Simulation summary

formula	symmetry	case	functional	remark	result
MgB2C2	Cmce	Sm on Mg's site, site 8f at 0 0.22 0.49	r2SCAN with HSE06 band edges	4f levels left out	transition level above valence band (+1/0) 1.38 eV; transition level below conduction band (+1/0) 0.51 eV
Ti3AuAl2(131) surface	Cmmm	outermost layer Ti3AuAl2, subsurface Ti3AuAl2	r²SCAN	-	tensile surface stress averaged over directions 1.7 N/m
BaBi2O4	C2/m	Bi self-interstitial (Bi_i)	r2SCAN+rVV10 with HSE06 band edges	further charges may be stable	transition level above valence band (+3/+1) 2.18 eV; transition level below conduction band (+3/+1) 1.54 eV
MnFe3Co4	Im-3m	neutral Fe vacancy, Fe-rich	r²SCAN	ends as Co on Fe's site beside a vacancy of Co	defect formation energy 2.67 eV
K2AgSb	Cmcm	interstitial H	r2SCAN+rVV10 with HSE06 band edges	further charges may be stable	transition level above valence band (+1/-1) 0.98 eV; transition level below conduction band (+1/-1) 0.72 eV
ordered W0.5Mo0.5O2(100) surface	P-1	outermost layer half a layer of Mo, subsurface O	r²SCAN	-	work function 3.76 eV
Ba2Ti4O9F2	C2/m	O on the F site (O_F), in the growth that favours it most	r2SCAN with HSE06 band edges	further charges may be stable	formation energy with Fermi level in mid gap 1.13 eV
BaMg6Ag4(11-20) surface	P-6m2	outermost layer Mg2Ag, subsurface BaMg2Ag2	r²SCAN	-	tensile surface stress averaged over directions 0.6 N/m
BaIn2O4	P2_1/m	self-trapped hole polaron	r²SCAN	-	trapping energy 0.34 eV; level above valence band 1.09 eV; distortion energy 0.75 eV; hopping barrier 0.05 eV
Zn0.867Pb0.133S	F-43m	statistically disordered mixed crystal	r²SCAN	-	volume 21.0 Å³ per atom
Ba2GaGeN(100) surface	P2_1/m	outermost layer BaN, subsurface Ba	r2SCAN+rVV10	-	outer atoms move out from slab middle (Ba) -0.04 Å; outer atoms move out from slab middle (N) -0.08 Å
TiSn2O4	P4_2/mbc	Pm replacing Sn (Pm_Sn), in the growth that favours it most	r2SCAN with HSE06 band edges	further charges may be stable	formation energy with Fermi level in mid gap 1.27 eV